Computed values

Task: estimate the r²SCAN result for tetragonal TaNbRu₂ [P4/mmm].
Answer: density of states N(E) averaged over approximately E_F ± 0.2 eV 0.806 states/eV per atom and mean carrier speed at the Fermi energy 4.212 10⁵ m/s

Task: estimate the GGA-PBEsol result for a thin (110)-oriented layer of WO₂ (about 10 Å thick, with Se for the outermost O).
Answer: density of states N(E) averaged over approximately E_F ± 0.2 eV 0.405 states/eV per atom

Q: What does revPBE give for a thin (112̄0)-oriented layer of Si₃C (about 8 Å thick)?
A: The density of states N(E) averaged over approximately E_F ± 0.2 eV is 0.284 states/eV per atom.

Task: estimate the r²SCAN result for the (100) surface of tetragonal AgCuSn [I4/mmm] (4.1 Å film).
Answer: density of states N(E) averaged over approximately E_F ± 0.2 eV 0.482 states/eV per atom